DFT results

t-barium tetrafluorostannate, 2D sheet, 2 layers thick by HSE06@PBE => IP 6.31 eV
CoNiB (110) surface [Fmmm], film 3.6 angstroms in thickness by PBEsol => WF 4.74 eV